Simulation summary

We ran r2SCAN on Y2Rh3IrGa4 in P-4m2 (remark: metallic, and in good metals electrons carry most of the heat) and found that its Pugh ratio (K/G) is 4.35, its longitudinal wave speed cL is 4.53 km/s, its transverse sound velocity is 1.90 km/s, its average sound speed v_avg is 2.15 km/s, its θ_Debye is 245 K and its glass limit of κ_lat is 0.68 W/m-K.